rhombohedral aluminum carbide, (0001)-plane biaxial strain: +1.6% / PW91 (remark: doubtful) / me* 0.33 m_0
W3MoSSe7 (P3m1, #156), (0001)-plane biaxial strain: +2% / rev-vdW-DF2 / me* 0.46 m_0
SnGe3Si2N8 (Pm, #6), +4.5% shear deformation between [001] and [010] / DFT-PBE / me* 0.29 m_0
In2ScAlN4 (P3m1, #156) / DFT-PBEsol / me* 0.17 m_0
BaPbSn2O6 (P4/mmm, #123), uniaxially strained by -0.5% along [001] / DFT-PBE / me* 0.21 m_0
orthorhombic cesium lead bromide, +2% strain along the [100] axis, no transverse cell relaxation / r²SCAN+rVV10 / me* 0.71 m_0
YGa5N6 (Cm, #8) / DFT-PBEsol / me* 0.17 m_0
ZnGe3O7 (C2, #5) / DFT-r2SCAN / me* 0.28 m_0